| Formula | Symmetry | Method | Lowest optical phonon at the zone centre (negative if imaginary) [cm⁻¹] | Electron-phonon coupling constant λ | Electrons' mean free path at 300 K [nm] |
|---|---|---|---|---|---|
| NbNiB$_4$ | Cmmm | PBEsol | 63.05 | 0.893 | 2.351 |